Simulation summary

Q: What does r²SCAN+U+rVV10 give for Cs<sub>2</sub>VCl<sub>5</sub>F in I4mm?
A: The quadrupole coupling size (V) is 6.32 MHz, the highest NQR line (V) is 1.35 MHz, the field gradient Vzz (F) is 5.27 ×10²¹ V/m² and the field gradient's asymmetry (F) is 0.00.

Q: What does r²SCAN+rVV10 give for NpIClF in R3m?
A: The quadrupole coupling size (Cl) is 0.451 MHz, the highest NQR line (Cl) is 0.225 MHz, the field gradient Vzz (F) is -5.56 ×10²¹ V/m² and the field gradient's asymmetry (F) is 0.00.

Task: estimate the r²SCAN result for Hf<sub>2</sub>N in P-3m1.
Answer: quadrupole coupling size (N) 0.181 MHz and highest NQR line (N) 0.136 MHz

Q: What does r²SCAN give for Mn2VAl in P4/mmm?
A: The quadrupole coupling size (V) is 0.314 MHz, the highest NQR line (V) is 0.067 MHz, the field gradient Vzz (Al) is 1.13 ×10²¹ V/m², the field gradient's asymmetry (Al) is 0.00, the quadrupole coupling size (Al) is 4.01 MHz and the highest NQR line (Al) is 1.20 MHz.